DFT results

Formula & Case & Method & Remark & Result \\
\hline
reaction Al(N(CH3)2)Cl* → Al(N(CH3)2)* + Cl* on Al/Cu-terminated θ-CuAl2(101) & - & rev-vdW-DF2 & - & breaking Al-Cl bond distance at the TS 3.01 Å; ν‡ (magnitude of the imaginary frequency, fixed slab) 92 cm^-1; net Bader charge of the adsorbate at the transition state -0.61 e; ZPE(TS) − ZPE(reactant state) -0.03 eV \\
reaction AlCl3* → AlCl2* + Cl* on Al/Rh-terminated RhAl(110) precovered with 5.9 Cl per nm² & 1.01 nm² cell & rev-vdW-DF2 & the saddle has no imaginary mode on a rigid slab; the layer rearranges into a higher form than its reference, and a lower one may exist & breaking Al-Cl bond distance at the TS 3.21 Å; net Bader charge of the adsorbate at the transition state -0.18 e; ZPE(TS) − ZPE(reactant state) -0.02 eV \\